First-principles data

Within r²SCAN+rVV10, the reaction Si-N + HF → Si-F + H-N of one molecule with one Si-N bond in a-Si2N2O (at one 1.75 Å bond picked as typical, with the attacked Si bonded to 1 O and 3 N, and the leaving N to 3 Si at angles of 87° and 134° to the bond, before the molecule comes) (remark: a learned potential made the glass) is found to have a Bader charge of the attacked Si of 3.13 e and a Bader charge of the leaving N of -2.26 e. Within r²SCAN+rVV10//rev-vdW-DF2, CHCHCHCCCHO* → CCHCHCCCHO* + H* on Ir(211) (remark: the same calculation in rev-vdW-DF2 missed its lab check) is found to have an activation barrier from the adsorbed reactant of 0.53 eV.